Computed values

| Formula | Symmetry | Theory | E_coh (DMC) [eV/atom] | experiment |
|---|---|---|---|---|
| ordered Ba₀.₅Sr₀.₅ZrO₃ | Imm2, No. 44 | diffusion Monte Carlo on cohesion (with LDA's fixed nodes) | 6.76 | - |
| Na₂O | Fm3̄m, No. 225 | diffusion Monte Carlo on cohesion (with LDA's fixed nodes) | 3.04 | cohesive energy = 879.04 kJ/mol (atomization enthalpy from thermochemical formation enthalpies) |
| antifluorite Li2S | Fm-3m | diffusion Monte Carlo on cohesion (with LDA's fixed nodes) | 3.59 | cohesive energy = 3.59 eV per atom (heats of formation) |
| Y₂Br₃ | C2/m, No. 12 | diffusion Monte Carlo on cohesion (with LDA's fixed nodes) | 4.32 | - |
| BeCN₂ | I4̄m2, No. 119 | diffusion Monte Carlo on cohesion (with LDA's fixed nodes) | 5.66 | - |
| BaSc₂Se₄ | P2/m, No. 10 | diffusion Monte Carlo on cohesion (with LDA's fixed nodes) | 4.96 | - |
| MgAl2Se4 | Pm | diffusion Monte Carlo on cohesion (with LDA's fixed nodes) | 3.80 | - |
| CsBI4 | Pnma | diffusion Monte Carlo on cohesion (with LDA's fixed nodes) | 2.76 | - |
| Al4CON2 | Pmn21 | diffusion Monte Carlo on cohesion (with LDA's fixed nodes) | 5.82 | - |
| C₂N₂Se₂ | P2₁2₁2₁, No. 19 | diffusion Monte Carlo on cohesion (with LDA's fixed nodes) | 4.40 | - |
| KCN | Pmmn | diffusion Monte Carlo on cohesion (with LDA's fixed nodes) | 4.82 | - |
| Na26Al2P6Te7 | P-3 | diffusion Monte Carlo on cohesion (with LDA's fixed nodes) | 2.56 | - |
| tetragonal BaC2 | I4/mmm | diffusion Monte Carlo on cohesion (with LDA's fixed nodes) | 5.81 | - |
| Li₄CaSeI₄ | P3m1, No. 156 | diffusion Monte Carlo on cohesion (with LDA's fixed nodes) | 3.18 | - |
| spinel MgSc₂S₄ | - | diffusion Monte Carlo on cohesion (with LDA's fixed nodes) | 5.01 | - |
| Ba₂MgC₆O₆N₆ | R3̄, No. 148 | diffusion Monte Carlo on cohesion (with LDA's fixed nodes) | 5.87 | - |
| CsKSe | Pnma, No. 62 | diffusion Monte Carlo on cohesion (with LDA's fixed nodes) | 2.77 | - |
| Be₆SiC₄ | P4̄m2, No. 115 | diffusion Monte Carlo on cohesion (with LDA's fixed nodes) | 5.27 | - |
| ordered CaTe₀.₂₅Se₀.₇₅ | R3̄m, No. 166 | diffusion Monte Carlo on cohesion (with LDA's fixed nodes) | 4.45 | - |
| Ca₂MgBe₆Al₃P₉ | P6₃, No. 173 | diffusion Monte Carlo on cohesion (with LDA's fixed nodes) | 3.79 | - |
| TeO₂ | P2₁2₁2₁, No. 19 | diffusion Monte Carlo on cohesion (with LDA's fixed nodes) | 3.48 | TeO2 (P41212): cohesive energy = 3.57 eV per atom (heats of formation) |
| orpiment (As₂S₃) | P2₁/c, No. 14 | diffusion Monte Carlo on cohesion (with LDA's fixed nodes) | 3.08 | As2S3 (phase not stated): cohesive energy = 3.32 eV per atom (heats of formation) |
| CaSi₂P₂O₂ | Fdd2, No. 43 | diffusion Monte Carlo on cohesion (with LDA's fixed nodes) | 5.07 | - |
| B₄C | Cm, No. 8 | diffusion Monte Carlo on cohesion (with LDA's fixed nodes) | 6.49 | B4C (R-3m): cohesive energy = 3020 kJ/mol |